DFT results

Compound; Space group; Theory; Result
orthorhombic Sr2SnS4; Ama2, orthorhombic; r2SCAN+rVV10; "hydrostatic pressure coefficient of the energy gap 36.0 meV/GPa; calculated volumetric deformation potential of the energy gap -1.32 eV; calculated slope of the minimum direct gap vs. ln(V/V_0) -1.27 eV; incompressibility K 36.6 GPa"
orthorhombic ZnSiAsP; I2_12_12_1, orthorhombic; DFT (r2SCAN); "hydrostatic pressure coefficient of the energy gap -21.2 meV/GPa; calculated volumetric deformation potential of the energy gap 1.80 eV; calculated slope of the minimum direct gap vs. ln(V/V_0) 2.02 eV; incompressibility K 84.9 GPa"
orthorhombic Ba2CrO4; Pnma, orthorhombic; r2SCAN+U; "hydrostatic pressure coefficient of the energy gap -19.5 meV/GPa; calculated volumetric deformation potential of the energy gap 1.29 eV; calculated slope of the minimum direct gap vs. ln(V/V_0) 1.16 eV; fractional change in magnetic moment per fractional change in volume 0.08; incompressibility K 66.2 GPa"
monoclinic aluminum metaphosphate (AlP3O9); Cc, monoclinic; DFT (r2SCAN); "hydrostatic pressure coefficient of the energy gap 49.9 meV/GPa; calculated volumetric deformation potential of the energy gap -3.70 eV; incompressibility K 74.2 GPa"
hexagonal strontium nickelate; -; r2SCAN+U; "hydrostatic pressure coefficient of the energy gap 1.5 meV/GPa; calculated volumetric deformation potential of the energy gap -0.16 eV; calculated slope of the minimum direct gap vs. ln(V/V_0) 0.17 eV; incompressibility K 105 GPa"
RuOCl2; Immm; r2SCAN+rVV10; "hydrostatic pressure coefficient of the energy gap -24.7 meV/GPa; calculated volumetric deformation potential of the energy gap 0.71 eV; calculated slope of the minimum direct gap vs. ln(V/V_0) 0.48 eV; fractional change in magnetic moment per fractional change in volume 0.21; incompressibility K 28.9 GPa"
trigonal C4H8CdF4MoN2O4; P3_221, trigonal; r2SCAN+rVV10; "hydrostatic pressure coefficient of the energy gap -115 meV/GPa; calculated volumetric deformation potential of the energy gap 2.59 eV; calculated slope of the minimum direct gap vs. ln(V/V_0) 2.56 eV; incompressibility K 22.4 GPa"
GeSi7; P-43m; DFT (r2SCAN); "hydrostatic pressure coefficient of the energy gap -20.3 meV/GPa; calculated volumetric deformation potential of the energy gap 1.90 eV; calculated slope of the minimum direct gap vs. ln(V/V_0) 1.90 eV; incompressibility K 94.0 GPa"
monoclinic Ba2YFeO5; P2_1/c, monoclinic; r2SCAN+U; "hydrostatic pressure coefficient of the energy gap 2.1 meV/GPa; calculated volumetric deformation potential of the energy gap -0.15 eV; calculated slope of the minimum direct gap vs. ln(V/V_0) -0.55 eV; fractional change in magnetic moment per fractional change in volume 0.04; incompressibility K 73.0 GPa"
monoclinic C9H12O3S; P2_1, monoclinic; r2SCAN+rVV10; "hydrostatic pressure coefficient of the energy gap -106 meV/GPa; calculated volumetric deformation potential of the energy gap 1.39 eV; calculated slope of the minimum direct gap vs. ln(V/V_0) 0.88 eV; incompressibility K 13.1 GPa"
triclinic Cs2Ru(NO)(C2O4)Cl3; P-1, triclinic; DFT (r2SCAN); "hydrostatic pressure coefficient of the energy gap -48.0 meV/GPa; calculated volumetric deformation potential of the energy gap 0.66 eV; calculated slope of the minimum direct gap vs. ln(V/V_0) 0.71 eV; incompressibility K 13.8 GPa"
orthorhombic MgGa4S7; Pmn2_1, orthorhombic; DFT (r2SCAN); "hydrostatic pressure coefficient of the energy gap 4.3 meV/GPa; calculated volumetric deformation potential of the energy gap -0.12 eV; calculated slope of the minimum direct gap vs. ln(V/V_0) -0.25 eV; incompressibility K 28.3 GPa"